Compound & Symmetry & System & Theory & Remark & Result \\
\hline
β-silicon nitride & P6$_3$/m & point defect Au$_\text{i}$, charge -2, spin 1/2, about Cs symmetry, nucleus: N with 4 Si at 1.76 to 2.05 Å, 1.88 Å from the atom with the most spin & hybrid DFT (HSE06) & this charge is never the stable one & isotropic hyperfine parameter A$_{iso}$ of ¹⁴N 32.9 MHz; b(¹⁴N) in A∥ = a + 2b 6.86 MHz; ¹⁴N quadrupole coupling constant e²qQ/h -0.91 MHz; η$_Q$ 0.65; ∫(ρ↑ − ρ↓) dV over the atom's Voronoi cell 0.128 electrons; site-projected net spin of s character (PAW sphere) 0.012 electrons \\
h-BN & P63/mmc & vacancy of B next to a vacancy of N, at the measured lattice, charge -1, spin 1/2, about C2v symmetry, nucleus: N with 3 B at 1.44 to 1.50 Å, 2.48 Å from the atom with the most spin, mean of 2 alike & DD-PBE0 on HSE06 geometries & - & isotropic hyperfine parameter A$_{iso}$ of ¹⁴N 8.86 MHz; b(¹⁴N) in A∥ = a + 2b 1.27 MHz; ¹⁴N quadrupole coupling constant e²qQ/h 0.33 MHz; ∫(ρ↑ − ρ↓) dV over the atom's Voronoi cell 0.020 electrons \\
wurtzite aluminum nitride & P6$_3$mc & point defect As$_\text{N}$, charge +2, spin 1, about Cs symmetry, nucleus: N with 4 Al at 1.85 to 1.90 Å, 3.02 Å from the atom with the most spin & DD-PBE0 on HSE06 geometries & - & isotropic hyperfine parameter A$_{iso}$ of ¹⁴N 3.57 MHz; b(¹⁴N) in A∥ = a + 2b 1.99 MHz; ¹⁴N quadrupole coupling constant e²qQ/h 0.26 MHz; ∫(ρ↑ − ρ↓) dV over the atom's Voronoi cell 0.072 electrons \\
4H-silicon carbide & - & N$_\text{i}$-N$_\text{i}$ associate, 4H polytype, charge -1, spin 1/2, about C1 symmetry, nucleus: N with 1 C at 1.40 Å and 2 Si at 1.68 to 1.76 Å, part of the defect, 2.17 Å from the atom with the most spin & PBEsol on HSE06 geometries & this charge is never the stable one & isotropic hyperfine parameter A$_{iso}$ of ¹⁴N 1.30 MHz; b(¹⁴N) in A∥ = a + 2b 4.24 MHz; ¹⁴N quadrupole coupling constant e²qQ/h 2.10 MHz; ∫(ρ↑ − ρ↓) dV over the atom's Voronoi cell 0.083 electrons \\
sinoite (disilicon dinitride oxide) & - & point defect V$_\text{Si}$, charge +1, spin 1/2, about C1 symmetry, nucleus: N with 3 Si at 1.72 Å, 2.77 Å from the atom with the most spin & DD-PBE0 on HSE06 geometries & the state is in doubt & isotropic hyperfine parameter A$_{iso}$ of ¹⁴N -0.11 MHz; b(¹⁴N) in A∥ = a + 2b 0.66 MHz; ¹⁴N quadrupole coupling constant e²qQ/h -2.07 MHz; ∫(ρ↑ − ρ↓) dV over the atom's Voronoi cell 0.009 electrons \\
alpha-gallium nitride & - & B$_\text{Ga}$-N$_\text{i}$ associate, charge +1, spin 1, about Cs symmetry, nucleus: N with 1 N at 1.27 Å and 2 Ga at 1.96 Å, part of the defect, 1.27 Å from the atom with the most spin & hybrid DFT (HSE06) & - & isotropic hyperfine parameter A$_{iso}$ of ¹⁴N 11.6 MHz; b(¹⁴N) in A∥ = a + 2b 12.6 MHz; ¹⁴N quadrupole coupling constant e²qQ/h 0.97 MHz; η$_Q$ 0.69; ∫(ρ↑ − ρ↓) dV over the atom's Voronoi cell 0.759 electrons; site-projected net spin of s character (PAW sphere) 0.017 electrons \\
monoclinic hafnium oxide & P2$_1$/c & F$_\text{O}$-N$_\text{O}$ associate, charge -1, spin 1/2, on the O site with 4 Hf at a mean 2.20 Å and the O site with 3 Hf at a mean 2.08 Å, about C1 symmetry, nucleus: N with 4 Hf at 2.11 to 2.19 Å, part of the defect, 4.56 Å from the atom with the most spin & r2SCAN on HSE06 geometries & in a test radical the isotropic part was over 25% off the all-electron value & isotropic hyperfine parameter A$_{iso}$ of ¹⁴N 0.26 MHz; b(¹⁴N) in A∥ = a + 2b 0.09 MHz \\
α-Al2O3 & R-3c & C on Al's site next to N on O's site, charge -1, spin 1/2, about C1 symmetry, nucleus: N with 1 C at 1.38 Å and 3 Al at 1.90 to 2.01 Å, part of the defect, 1.38 Å from the atom with the most spin & r2SCAN on HSE06 geometries & this charge is never the stable one; in a test radical the isotropic part was over 25% off the all-electron value & isotropic hyperfine parameter A$_{iso}$ of ¹⁴N 2.87 MHz; b(¹⁴N) in A∥ = a + 2b 5.68 MHz \\